DFT results

| Crystal | Symmetry | Method | Average self-force constant of Hf [N/m] | Average self-force constant of Zr [N/m] | Average self-force constant of N [N/m] |
|---|---|---|---|---|---|
| Hf2ZrN | Cmmm | r2SCAN | 243 | 142 | 213 |